Computed values

compound & space group & case & theory & remark & result \\
\hline
aq. reaction producing HCl + Si(OH)$_3$(OGeH$_3$) from HOCl + Si(OH)$_3$(GeH$_3$) & - & undissociated species, c = 1 mol/L, pure H2O as implicit solvent only & PBE0-D3(BJ)/SMD//B3LYP-D4 & checked against only a few measurements & Δ$_r$G(25 °C) -365.3 kJ mol⁻¹ \\
adsorbate-free Al(111) & - & B atom (in B2H5; bonded to 4 H and B) of the adsorbed product of the step B2H6 → H* + B2H5* (B2H6 dissociates at its B-H bond), surface coverage 0.91 nm⁻² & RPBE ΔSCF on r2SCAN+rVV10 geometries & its lab check passed, but had no case like this; the product may have lower forms & B 1s binding energy (referenced to the Fermi level, calibrated to one measured line) 189.78 eV \\
non-crystalline InGaZnO$_4$ & - & O atom (bonded to 2 Ga and 1 Zn; 3.12 Å from the defect) at an O vacancy with one H 2.2 Å away (charge -1; as H on metal; the missing O was bonded to 1 Ga and 2 Zn; the metals nearest to the vacant site are Zn at 1.6 Å, Ga at 1.7 Å, Zn at 1.7 Å, Zn at 2.7 Å and Zn at 3.3 Å) & LAK on r2SCAN geometries & such values missed their lab check; a learned potential made the glass; it may ionize in a larger cell; metals trap two of the electrons, and in HSE06 such forms are almost never as stable as charge +1 & NQCC C_Q for ¹⁷O 4.25 MHz \\
gallium zinc oxide (amorphous, 5 Ga per 1 Zn) & - & O atom (of a hydroxyl; neighbours Ga at 1.89 Å (which has 4 O), Zn at 2.02 Å (4 O), Zn at 2.20 Å (5 O); H at 1.007 Å; 1.01 Å from the defect) at interstitial H (charge +1; as a hydroxyl; nearest metals Ga at 2.4 Å, Zn at 2.5 Å, Zn at 2.5 Å, Ga at 2.6 Å and Ga at 2.8 Å), broadened by 1 eV, energy scale aligned to the experimental peak of ZnO & LAK with a full core hole on r2SCAN geometries & not checked against measurements; a learned potential made the glass & X-ray absorption cross-section σ at O K-edge peak 1 of 3 0.95 Mb; cross section at the 2nd of 3 maxima in the O K-edge NEXAFS 1.33 Mb; oxygen K-edge X-ray absorption cross section at peak 3 of 3 1.40 Mb \\
GaN(0001) with θ(Cl) = 3/4 ML, 1 ML being one per top Ga & - & one impact of a neutral 35 eV Ar atom, incidence 0° from the normal, target 0.1 Å from the outermost atom, Cl, straight path 0.13 Å from Cl elevated 2.1 Å above the top and 0.40 Å from Ga at the top, T$_{slab}$ = 0 K, depth counted down from the host's highest atom, negative above & r2SCAN molecular dynamics & one trajectory, not a mean & change in potential energy ΔU at t = 51.2 fs 11.33 eV; change in potential energy ΔU at t = 70.5 fs 16.08 eV; change in potential energy ΔU at t = 91.2 fs 18.34 eV; change in potential energy ΔU at t = 110.8 fs 22.29 eV; change in potential energy ΔU at t = 130.5 fs 22.46 eV; change in potential energy ΔU at t = 171.7 fs 19.59 eV \\
the reaction Al(C2H5)3* + RuCl4* → Al(C2H5)3Cl* + RuCl3* on Al/Ru-terminated RuAl(110) & - & - & RPBE//rev-vdW-DF2 & close to its periodic image, so may depend on the cell's size; the path's real top is probably higher; only an estimate, as no saddle converged; further bonds break past the saddle & E$_a$ relative to separately adsorbed reactants 2.30 eV \\
AlH(CH3)2 adsorbed on Al-terminated Al3Ta(110) precovered with 5.7 I per nm² & - & 1.4 nm² cell & rev-vdW-DF2 & this method missed its lab check on clean surfaces; an adsorbed state may be short-lived; it binds differently on the clean surface & ΔΔE_ads vs. clean surface (positive = weaker binding) 0.28 eV \\
α-cristobalite SiO2(101) with 4.9 single silanols per nm² & - & etch step (*O)SiF3 + HF(g) + MeOH(g) → *OH + CH3OH(g) + SiF4(g) (HF breaking the last Si-O back bond, with MeOH as the proton's relay; once the site has reacted with 2 HF), 1.63 nm² cell & r2SCAN+rVV10 & - & interatomic distance between the newly bonded O and H atoms in the product 0.96 angstrom \\
4H-SiC & No. 186 & B$_{\mathrm{C}}$-Mg$_{\mathrm{Si}}$ complex, minimum-energy configuration at every charge state & HSE06 hybrid DFT & the pair may not be bound; not checked against measurements & E(-2/-3) - E$_{VBM}$ 3.03 eV; pressure coefficient of the energy separation from the VBM up to the (-2/-3) level 5 meV/GPa; rate of change with pressure of E$_C$ − E$_T$ for the (-2/-3) level -2 meV/GPa \\
amorphous multicomponent oxide with In, Ga and Zn cations in a mole ratio of 4:1:1 & - & O atom (bonded to 1 In, 1 Ga and 1 Zn; 2.88 Å from the defect) at interstitial H (charge -1; as a hydroxyl; nearest metals In at 2.4 Å, Ga at 2.5 Å, In at 2.5 Å, In at 2.6 Å and Zn at 2.7 Å) & HSE06 on r2SCAN geometries & such values missed their lab check; a learned potential made the glass; it may ionize in a larger cell; metals trap two of the electrons, and in HSE06 such forms are almost never as stable as charge +1; includes a lasting rearrangement of the glass & NQCC C_Q for ¹⁷O 5.50 MHz \\
anatase TiO2 (I41/amd) with Zr on 1.56% of the Ti sites (4.6×10²⁰ cm⁻³) & - & periodic array of neutral dopants, at the undoped r2SCAN lattice, no spin-orbit coupling & LAK on r2SCAN geometries & not checked against measurements & dopant-induced VB edge shift (host-core reference) -0.006 eV; spectral weight retained by the valence band edge 99 %; Zr-projected weight of the valence-band edge 0.1 %; E$_C$(doped) − E$_C$(undoped) with the host cores aligned 0.011 eV; Bloch spectral weight of the CB edge 99 %; Zr contribution to the conduction band minimum 0.3 % \\
reaction Cu(hfac)(vtms)* → Cu(CF3C(O)CC(CF3)O)(vtms)* + H* on Al-terminated θ-CuAl2(001) precovered with 15.9 Al per nm² & - & 1.83 nm² cell, hfac: hexafluoroacetylacetonate, vtms: vinyltrimethylsilane, SiC5H12 & harmonic transition-state theory on r2SCAN+rVV10//rev-vdW-DF2 & the same calculation in rev-vdW-DF2 missed its lab check on clean surfaces' barriers; the barrier may be far too high, as the path may not begin at the reactant's lowest pose; may be too fast, as any rise to the separated fragments isn't counted & log10 of the reactive sticking probability at 300 °C 0.0 \\
hexagonal ZrB$_2$ & No. 191 & vacancy-mediated migration of Zn, on the Zr sublattice, in a pair with one Zr vacancy & optB86b-vdW on r2SCAN geometries & not checked against measurements; activation energies built on it missed their lab check & E$_m$ in the (001) plane 4.43 eV; E$_m$ (3D), upper bound 8.20 eV; E$_{saddle}$,max (solute hops) − E$_{min}$ (solute–vacancy pair) 0.08 eV \\
ruthenium thermal ALD on Ru(0001), metal precursor dicarbonyl(cyclopentadienyl)(ethyl)ruthenium(II), co-reactant N$_2$O & - & doses: 10 Pa for 2 s then 100 Pa for 10 s, with 5 s purges & a mean-field microkinetic model on rev-vdW-DF2 (worse than guessing on published processes) & this model missed its lab check; the model has no sink for the precursor's carbon, so any that stays limits growth; self-limited growth, with solid C favoured; the cycles swing, perhaps falsely, and their mean is taken & net growth per cycle (GPC) of Ru at 300 °C 0.21 atoms/nm² \\
m-HfO$_2$($\bar{1}$11) bearing 2.3 nm⁻² terminal and 2.3 nm⁻² bridging OH, then with F substituted for OH at 3.1 nm⁻² & - & recoil ejection of F from the surface, 8.337 eV F recoil perpendicular to and away from the surface, site 1.11 Å below the outermost atom, 2 F–Hf surface bonds, cell area 1.31 nm², 0 K, one run & r2SCAN molecular dynamics & the fragment may still share charge with the slab where its flight was stopped & maximum restoring force F$_{max}$ on F 3.56 eV/Å; vertical rise Δz of F at maximum force 0.80 angstrom; exit angle relative to the surface normal as the fluorine breaks free 9 degrees; tangential kinetic energy of the fluorine atom as it breaks free of the surface 0.05 eV; kinetic energy of the substrate when F clears the surface 0.31 eV; largest substrate-atom displacement u$_{max}$ at the instant the emitted F gets clear 0.36 angstrom \\
CH3CHOH adsorbed on Mo(110) precovered with 1.1 PhMe per nm² & - & slab cell with a surface area of 1.75 nm² & optB88-vdW//rev-vdW-DF2 & the same calculation in rev-vdW-DF2 missed its lab check on clean surfaces & formation energy relative to CH$_4$(g), H$_2$O(g) and H$_2$(g) 1.03 eV \\
substrate-free Hf$_{0.5}$Zr$_{0.5}$O$_2$ film with a thickness of 6 cation layers, cut parallel to the (010) plane of the polar Pca21 crystal & - & polar along c, Hf and Zr ordered in alternate layers, after adsorption of 4 H$_2$O on each face of the 27 Å² cell & PBEsol on r2SCAN+rVV10 geometries & the same calculation in r2SCAN+rVV10 missed its lab check; the bare film is only metastable & E$_{ads}$ per H$_2$O on the clean slab (negative if exothermic) -1.199 eV \\
bare tetragonal W$_2$N(001), of the β-Mo$_2$N type & - & ordered monolayer of the phosphonic acid C6H7O3P (R-PO(OH)2 → RPO3H* + ½ H2, R = phenyl), 3.64 molecules per square nanometre, with 2 in the computational cell & rev-vdW-DF2 & this kind of calculation missed its lab check & SAM thickness (uncoated surface's top atom to molecules' top atom, H atoms excluded) 6.7 angstrom \\
reaction TiI4* → TiI3* + I* on Al-terminated γ-TiAl(110) precovered with 3.7 CH3CH(CH2)CH3 per nm² & - & slab cell with a surface area of 1.37 nm² & harmonic transition-state theory on optB88-vdW//rev-vdW-DF2 & the same calculation in rev-vdW-DF2 missed its lab check on clean surfaces' barriers; the surface itself rearranges; an adsorbed state may be short-lived; the layer rearranges into a higher form than its reference, and a lower one may exist; may include a further rebuilding of the surface; may be too fast, as any rise to the separated fragments isn't counted; DFT didn't follow the whole path & log₁₀ of the forward rate constant k$_f$ (s⁻¹) at 200 °C -5.2; log₁₀ of the forward rate constant k$_f$ (s⁻¹) at 300 °C -2.3; log₁₀ of the forward rate constant k$_f$ (s⁻¹) at 400 °C -0.2 \\
rhombohedral BaTiO3 & R3m & Sb on Ti's site, with chemical potentials relative to the elements of 0 eV for Sb and 0 eV for Ti & r2SCAN with HSE06 band edges & not checked against measurements & E$_{form}$ at the VBM (q = +1) 2.99 eV; formation energy ΔE$_f$ with the Fermi level at the center of the bandgap 4.97 eV \\
zinc-blende GaP & F-43m & Te on P's site next to a vacancy of Ga, charge -1, spin 1/2, about Cs symmetry, nucleus: Ga with 4 P at 2.33 to 2.39 Å, 5.88 Å from the atom with the most spin, mean of 2 alike & r2SCAN on HSE06 geometries & - & Voronoi spin population of the atom 0.010 electrons \\
pristine β-Si$_3$N$_4$(0001) & - & C atom (bonded to 3 H and Si; C-Si 1.86 Å) of intact adsorbed SiMe3(NHSiMe3), surface coverage 0.67 nm⁻² & HSE06 ΔSCF on r2SCAN+rVV10 geometries & its lab check passed, but had no case like this; the surface is metastable, as it has a lower form; at best metastable, as a reacted form is lower & C 1s BE (vs. E$_{vac}$ of the adsorbate-free surface, one-point calibration to experiment) 289.55 eV \\
the reaction SiFI2* → SiI2* + F* on Mo/Si-terminated tetragonal MoSi2(110) & - & - & rev-vdW-DF2 & this method missed its lab check & reaction barrier measured from the adsorbed reactant 1.46 eV \\
amorphous Ga-Zn oxide (Ga:Zn = 1:2) & - & O atom (bonded to 1 Ga and 3 Zn; 2.91 Å from the defect) at an O vacancy with one H 2.1 Å away (charge +1; as H on metal; the missing O was bonded to 3 Ga; the metals nearest to the vacant site are Ga at 1.9 Å, Ga at 2.2 Å, Ga at 2.4 Å, Zn at 2.6 Å and Zn at 2.7 Å) & HSE06 on r2SCAN geometries & such values missed their lab check; a learned potential made the glass & NQCC C_Q for ¹⁷O -3.25 MHz \\